Computed values

* Sr2PI (R-3m): hybrid DFT (HSE06) theoretical least direct gap 2.44 eV
* CuNi3Te4 (C2/m): r²SCAN+rVV10 net moment 0.0 μB per atom
* RbFeAs2O7 (P21/c): r²SCAN+U largest atomic moment 4.04 μB, magnetisation 0.00 T, lead of parallel spins over the best other order -13 meV per magnetic atom
* Si4O7 (P32): hybrid DFT (HSE06) volume 13 Å³ per atom
* Na8Mg2In4SnGeTeSe4S11 (P1): DFT (r2SCAN) shear modulus 10 GPa, Young's modulus 26 GPa
* AgCuHgSnS4 (I-4), H_i defect: the study of a defect (r²SCAN, against HSE06's band edges) defect's formation energy in mid-gap, under the growth that favours it 0.92 eV
* Sc15Hf6Hg4Cd2B36 (C2/m): r²SCANh net moment 0.0 μB per atom
* KNaGa2Ti4O12(0 0 1) surface (P21/m): band alignment in G0W0 (on r²SCAN's bands) ionisation energy by G0W0 at the most stable face 6.16 eV, electron affinity by G0W0 at the most stable face 0.80 eV
* Tl2Pt2O7 pyrochlore(3 3 1) surface: DFT (r2SCAN) (remark: may be polar) surface energy 1.6 J/m²
* Ti6NiSb6 (P31m), no spin: DFT (r2SCAN) theoretical band gap 0.0 eV
* CoPdO2 (palladium cobaltate) (C2/m): r²SCAN+U largest atomic moment 2.56 μB, magnetisation 0.00 T, lead of parallel spins over the best other order -13 meV per magnetic atom
* Ba3PtZrSe4S2 (Cc): DFT (r2SCAN) bulk modulus 40 GPa
* Li4Mg7Co2Ni12Cu4Bi16 (R-3m), (0001) surface: RPBE adsorption energy of H by RPBE -0.40 eV
* CsSnP(21-30) surface (P63mc): DFT (r2SCAN) ionization potential 2.4 eV
* YIrCuIn (F-43m): DFT (r2SCAN) bulk modulus 124 GPa
* K7AgBiTa7O24 (R3m): r²SCANh volume 13 Å³ per atom
* ZrTa4As (P4/nmm): DFT-PBEsol volume 18 Å³ per atom
* CdSc2Ga4TiO12 (P-1): DFT (r2SCAN) bulk modulus 152 GPa
* GdBiV5O14(PO4) (P1): DFT (r2SCAN) (remark: the magnetic order is undecided) largest atomic moment 6.89 μB, magnetisation 0.22 T, lead of parallel spins over the best other order 0.0 meV per magnetic atom
* Sn2AsTe (R3m): r²SCAN+rVV10 energy of formation -0.1 eV per atom
* GeSi35C36 (P3m1): DD-r²SCANH with spin-orbit coupling theoretical band gap 2.7 eV
* Mn4Ni7Si6 (Im-3m): DFT (r2SCAN) energy of formation -0.5 eV per atom
* CsV4C4 (Cmmm): DFT (r2SCAN) volume 16 Å³ per atom
* Ca3Sc3AlSi2 (Fmmm): DFT (r2SCAN) energy of formation -0.4 eV per atom